compound  space group  case  functional  remark  result
beta-moly disilicide  P6222  O_Si center  DD-RSH-CAM  this charge state isn't settled  nearest-neighbor O-Si distance (charge state -4) 1.73 angstrom; Δr(O) from the lattice site, q = -4 1.04 angstrom
wurtzite Al0.67Sc0.33N(0001) capacitor with Zr(0001) electrodes under short-circuit boundary conditions  -  t = 8 cation layers, cation-ordered alloy (minority species in zigzag chains), Zr (hcp) strained to lattice-match the film, monodomain state  r²SCAN+rVV10  the same calculation in HSE06 missed its lab check; an interface reacted  electron barrier height for polarization directed away from the interface 0.31 eV; n-type SBH (polarization into the interface) 0.34 eV; hole barrier Φ_h at the interface with negative bound polarization charge 2.92 eV; hole Schottky barrier height with polarization pointing toward the interface 2.90 eV
β-ZrF4(100) slab  -  reaction Zr* + 4 F* + 4 Hacac(g) → Zr vacancy + Zr(acac)4(g) + 4 HF(g) at a top Zr atom (originally bonded to 6 F), 1.54 nm² surface cell  ωB97M-V//r²SCAN+rVV10  r2SCAN+rVV10 missed its lab check on which materials etch  overall reaction energy per removed atom 3.22 eV
amorphous InGaZnO4 of low density (4.75 g/cm³)  -  Ga atom (bonded to 4 O at 1.84 to 1.93 Å), defect-free, quenched sample 2  HSE06 on r²SCAN geometries  such values missed their lab check; a learned potential made the glass  C_Q(⁷¹Ga) 36.1 MHz
gaseous IrBr3  -  name: iridium tribromide  ωB97M-V//ωB97X-D3(BJ)  -  ground-state multiplicity 3
reaction Ti(CH3)2Cp2* → Ti(cyclo[CCHCHCHCH])(CH3)2(Cp)* + H* on Si-terminated C54-TiSi2(111)  -  -  rev-vdW-DF2  this method puts whole depositions too far uphill  ΔE_rxn (species adsorbed separately) -0.26 eV
copper dialuminide (CuAl2)  I4/mcm  P interstitial migration, PH3/H2 atmosphere with 1 bar of each gas, along the fastest direction [001], extrapolated from the dilute regime assuming no compound forms  PBEsol + harmonic transition-state theory on rescaled r²SCAN geometries and vibrations  not checked against measurements  log10 P (permeability in atoms/m/s, T = 100 °C) 5.4; log10 P (permeability in atoms/m/s, T = 400 °C) 13.3; log10 P (permeability in atoms/m/s, T = 800 °C) 17.1
bare (100)-oriented silicon surface with asymmetric dimers in a primitive (2×2) pattern  -  Zr atom (bonded to 4 Cl, and to 2 Si of the surface) of intact adsorbed ZrCl4, areal coverage of 0.85 per square nanometer  r²SCAN ΔSCF on r²SCAN+rVV10 geometries  not checked against measurements; partly dissociated, with a bond stretched by over 18%; at best metastable, as a reacted form is lower; less sure, as electrons probably drifted into a level that the hole pulls down; less sure for a transition metal in a compound  ΔE_B(Zr 3d5/2) relative to Zr bound to 4 Cl in ZrCl4(g) -3.47 eV; final-state contribution to the Zr 3d5/2 core-level shift relative to Zr bonded to 4 Cl in gas-phase ZrCl4 -2.82 eV
Co2YB2  I4/mmm  (111) single crystal, transport along [1-10], fully diffuse surface scattering (p = 0)  r²SCAN + a Boltzmann size-effect model  not checked against measurements; its bulk resistivity comes from a calculation that missed its lab check  line resistivity at 295 K (5 nm CD, aspect ratio 1) 56.5 uOhm cm; line resistivity at 295 K (10 nm CD, aspect ratio 1) 35.4 uOhm cm; line resistivity at 295 K (20 nm CD, aspect ratio 1) 24.6 uOhm cm
otherwise H-covered 3C-SiC(001)-2×1  -  reaction C2H2(g) → C2H2* (addition to dangling bonds; one C atom bonds to each site) at the two atoms of one dimer (bare Si and bare Si), 1.52 nm² surface cell  HSE06-D3(BJ)//r²SCAN+rVV10  r2SCAN+rVV10 missed its lab check on barriers; a barrierless path may exist; the saddle may be that of another motion  activation barrier from the adsorbed state 0.00 eV; ΔE‡ measured from the infinitely separated reactants -1.41 eV; ΔE‡_rev 2.47 eV
Si–O bond-breaking reaction in acid hydrolysis of SiGe oxide with H3O⁺(aq), modeled by the SiF3-OGe(OH)3 cluster  -  3 extra explicit H2O, [etchant] = 1 M, associative pathway  ωB97M-V/SMD//B3LYP-D4  this method missed its lab check; probably too high, as the hydronium must stay beside the bond  ΔG‡ component at 25 °C from the electronic energy in vacuum 35.0 kJ mol⁻¹; implicit solvation term in ΔG‡ (25 °C) -59.0 kJ mol⁻¹; vibrational zero-point term in the activation Gibbs energy at T = 25 °C 16.2 kJ mol⁻¹; thermal correction to ΔH‡ at 25 °C (ZPE not included) -7.9 kJ mol⁻¹; −TΔ‡S (25 °C) 73.6 kJ mol⁻¹
the reaction SiClF* → SiCl* + F* on Ni-terminated δ-Ni2Si(100) (axes b < a < c)  -  -  harmonic transition-state theory on r²SCAN+rVV10//rev-vdW-DF2  the same calculation in rev-vdW-DF2 missed its lab check on barriers  base-10 logarithm of the forward reaction rate constant in s⁻¹ at 200 °C 0.6; base-10 logarithm of the forward reaction rate constant in s⁻¹ at 300 °C 2.7; base-10 logarithm of the forward reaction rate constant in s⁻¹ at 400 °C 4.3; log10 of the site-normalized backward rate constant in s⁻¹ at unit coverages, 300 °C 9.5